Simulation summary

PBEsol on r2SCAN+rVV10 geometries predicts that two paired substitutional Sc on Al sites at the 180° domain boundary on the (21-30) plane in wurtzite AlN (an IDB* with a kink every 2½ cells, whose step moves those kinks, charge 0, defect at (0.333, 0.667, 0) and (-0.333, 0.333, 0.5) of the non-polar parent's cell, one defect per 82 Å² of wall) (remark: not checked against measurements) has a binding energy of the defect to the domain wall, positive for attraction of 0.047 eV and an absolute domain-to-domain energy difference of the defect of 0.000 eV.
r2SCAN on r2SCAN+rVV10 geometries gives the Mg_Ga–Hf_Ga defect pair at the (10-10) 180° domain wall in wurtzite GaN (the zigzag inversion boundary IDB*, charge 0, defect at (0.333, 0.667, 0) and (-0.333, 0.333, -0.5) of the non-polar parent's cell, one defect per 99 Å² of wall) (remark: not checked against measurements; a deeper place may be missing) a binding energy of the defect to the domain wall, positive for attraction of 0.106 eV.
r2SCAN on r2SCAN+rVV10 geometries predicts that V_O at the 180° (100) domain wall in orthorhombic Pca2_1 Hf0.5Zr0.5O2 (with the tetragonal pattern reversed and the polar layers in register, cations ordered in planes that alternate along c, charge +2, defect at (0.25, 0.25, 0.25) of the non-polar parent's cell, 4-fold O site, one defect per 51 Å² of wall) (remark: not checked against measurements; the wall slides freely from some places; uncorrected for its images' field, which can attract the wall) has a binding energy of the defect to the domain wall, positive for attraction of 0.363 eV.
HSE06 on r2SCAN+rVV10 geometries gives a vacancy of O at the head-to-tail 90° domain wall on (101) in tetragonal PbTiO3 (charge +2, defect at (0, 0.5, 0.5) of the non-polar parent's cell, one defect per 89 Å² of wall) (remark: not checked against measurements; the periodic cell distorts the wall's potential step; uncorrected for its images' field, which can attract the wall) a binding energy of the defect to the domain wall, positive for attraction of 0.071 eV and an absolute domain-to-domain energy difference of the defect of 0.294 eV.